Computed values

We ran DFT-r2SCAN on Ga$_{5}$Ni$_{2}$Sc$_{4}$ [P2/m] and found that its bare conduction-electron plasma energy E$_{p}$ is 4.08 eV, its smallest eigenvalue of the unscreened plasma frequency tensor is 2.89 eV, its first (lowest) plasmon energy is 14.19 eV, its localized surface plasmon resonance quality factor −ε$_{1}$/ε$_{2}$ at 633 nm is 0.26, its solar-weighted absorptance of an optically thick sample is 38 % and its daylight transmission at 10 nm thickness is 29 %. We ran DFT-r2SCAN on Y4GeSiS2 [I-4m2] and found that its shear modulus is 54.9 GPa, its Young's modulus E is 134 GPa, its Poisson's ratio ν is 0.22, its D$_{calc}$ is 4.62 g/cm^3, its bulk modulus B is 78.7 GPa and its universal elastic anisotropy (A$_{U}$) is 0.56. When InYPbBr$_{6}$ [P-31c] is calculated with r2SCAN+rVV10 shifted to the HSE06 gap, the direct-transition absorption onset at α = 1 × 10⁴ cm⁻¹ is 3.82 eV, the theoretical absorption onset energy minus bandgap is 0.06 eV, the direct-transition absorption onset at α = 10 × 10⁴ cm⁻¹ is 3.99 eV, the α$_{dir}$(589 nm) is 0.00 per μm and the limiting efficiency of a 0.5-micrometre-thick solar cell based on the direct absorption spectrum is 0.2 %. We ran DFT-r2SCAN on WGa12Al6 [R-3] and found that its mean atomic volume is 17.7 Å³/atom. We ran DFT-HSE06 on CrLaBaO$_{4}$ [I4mm] and found that its theoretical direct band gap is 3.86 eV. When NbCaF$_{6}$ [C2] is calculated with DFT-r2SCAN, the E_above_hull is 35 meV/atom, the atomization energy per atom is 5.34 eV per atom and the D$_{calc}$ is 3.30 g/cm^3. We ran DFT-r2SCAN on Th4NpS10 [I4/m] and found that its mean atomic volume is 24.4 Å³/atom. We ran DFT-r2SCAN on Cu$_{4}$Te$_{3}$S [Pmn2$_{1}$] and found that its mean atomic volume is 22.7 Å³/atom. We ran DFT-r2SCAN on In$_{2}$PtSr$_{8}$ [C2/m] and found that its shear modulus is 10.9 GPa, its Young's modulus E is 27.9 GPa, its Poisson's ratio ν is 0.28, its D$_{calc}$ is 4.40 g/cm^3, its bulk modulus B is 21.0 GPa and its universal elastic anisotropy (A$_{U}$) is 0.93. We ran r2SCAN+rVV10 on BiLa$_{4}$SeS$_{2}$ [P2/m] and found that its (ρλ)_max (worst transport axis) is 38.0 ×10⁻¹⁶ Ω m². We ran DFT-r2SCAN on Ca3CuIrO6 [C2/c] and found that its mean atoms-in-molecules (AIM) basin volume for Ca is 11.6 Å^3, its mean atoms-in-molecules (AIM) basin volume for Cu is 11.2 Å^3, its mean atoms-in-molecules (AIM) basin volume for Ir is 11.5 Å^3 and its mean atoms-in-molecules (AIM) basin volume for O is 12.9 Å^3. When Al$_{4}$Ag$_{2}$LaSi [P4/nmm] is calculated with DFT-r2SCAN, the mean atoms-in-molecules (AIM) basin volume for La is 22.6 Å^3, the mean atoms-in-molecules (AIM) basin volume for Ag is 30.1 Å^3, the mean atoms-in-molecules (AIM) basin volume for Al is 11.0 Å^3 and the mean atoms-in-molecules (AIM) basin volume for Si is 28.7 Å^3. We ran r2SCAN shifted to the HSE06 gap on NaLiSiF6 [P312] and found that its direct-transition absorption onset at α = 1 × 10⁴ cm⁻¹ is 10.69 eV, its theoretical absorption onset energy minus bandgap is 0.39 eV, its direct-transition absorption onset at α = 10 × 10⁴ cm⁻¹ is 11.12 eV, its α$_{dir}$(589 nm) is 0.00 per μm and its limiting efficiency of a 0.5-micrometre-thick solar cell based on the direct absorption spectrum is 0.0 %. We ran DFT-r2SCAN on the 193Ir Mössbauer spectrum of RhIr2Ga3 [P4/mmm] and found that its Ir Mössbauer isomer shift with respect to iridium metal is -1.29 mm/s. We ran DFT-r2SCAN on K2Ir(NH3)Cl5 [Pnma] and found that its mean atoms-in-molecules (AIM) basin volume for K is 22.1 Å^3, its mean atoms-in-molecules (AIM) basin volume for Ir is 14.8 Å^3, its mean atoms-in-molecules (AIM) basin volume for N is 13.5 Å^3, its mean atoms-in-molecules (AIM) basin volume for H is 3.5 Å^3 and its mean atoms-in-molecules (AIM) basin volume for Cl is 31.4 Å^3. We ran r2SCAN+rVV10 shifted to the HSE06 gap on BiN$_{2}$F$_{3}$ [P2$_{1}$/m] and found that its direct-transition absorption onset at α = 1 × 10⁴ cm⁻¹ is 6.39 eV, its theoretical absorption onset energy minus bandgap is 0.09 eV, its direct-transition absorption onset at α = 10 × 10⁴ cm⁻¹ is 6.53 eV, its α$_{dir}$(589 nm) is 0.00 per μm and its limiting efficiency of a 0.5-micrometre-thick solar cell based on the direct absorption spectrum is 0.0 %.